DFT results

MoOF* → MoF* + O* on Mo(110) precovered with 6.2 O/nm², 1.12 nm² of surface per periodic cell / harmonic transition-state theory on optB88-vdW//rev-vdW-DF2 (remark: the same calculation in rev-vdW-DF2 missed its lab check on clean surfaces' barriers; the layer rearranges into a higher form than its reference, and a lower one may exist; may be too fast, as any rise to the separated fragments isn't counted) / log10 of the forward rate coefficient in s⁻¹ at 200 °C: 5.7 / log10 of the forward rate coefficient in s⁻¹ at 300 °C: 7.0 / log10 of the forward rate coefficient in s⁻¹ at 400 °C: 7.9